HSE06 hybrid DFT run on potassium magnesium hydride (K2MgH4) (space group I4/mmm) finished: calculated band gap = 4.50 eV